We ran rVV10 on octafluoronaphthalene (C10F8) and found that its electron effective mass is 6.42 mₑ.

We ran GGA-PBEsol on Cd5HgO6 (C2/m) (-0.8% biaxial strain in the (001) plane) and found that its average DOS within approximately ±0.4 eV of the Fermi level is 0.287 states/eV per atom, its strain energy per atom is 1.063 meV atom⁻¹ and its mean in-plane stress (negative in compression) is -1.459 GPa.

We ran HSE on NbO6PbSn2 (No. 99) (in the Sn2TiPbO6 lattice) and found that its calculated band gap E_g is 0.00 eV.

We ran PET-MAD-S 1.6 (machine-learned potential) on Al2CuInO4 (No. 187) (uniaxial [11-20] strain of -1.5%) (remark: without LO-TO splitting) and found that its highest-frequency Γ mode without LO–TO splitting is 779 cm⁻¹.

We ran r²SCAN on Al2Co3Cu (No. 156) (at a pressure of 1.5 GPa) and found that its magnetization M is 0.80 μ_B/atom.

When MgNa2S3SeZr (No. 6) is calculated with GGA-PBEsol, the calculated band gap E_g is 0.83 eV.

We ran HSE on BaCaAl4Se4Te4 (C222) (+1.5% uniaxial strain along [010], other dimensions held) and found that its calculated band gap E_g is 2.87 eV.

When NbS (No. 187) (uniaxial [1-100] strain of -0.75%) is calculated with HSE, the average DOS within approximately ±0.2 eV of the Fermi level is 0.509 states/eV per atom, the avg. Fermi velocity v_F is 6.863 10⁵ m/s, the strain energy per atom is 0.577 meV atom⁻¹ and the σ (uniaxial, tension positive) is -1.780 GPa.

We ran BEEF-vdW on Ti5Al3C (P63/mcm) (on the lattice of Zr5Al3C) and found that its average DOS within approximately ±0.4 eV of the Fermi level is 1.083 states/eV per atom.

When Co3Ni3GeSi5 (Pmm2) is calculated with GGA-PBEsol, the magnetization M is 0.11 μ_B/atom.

We ran MACE-MPA-0 (machine-learned potential) on AlAs3In3N (No. 156) and found that its formation energy from the elements is -0.11 eV per atom.

When WTiTe4 (Cmm2) is calculated with rev-vdW-DF2, the calculated band gap E_g is 0.00 eV.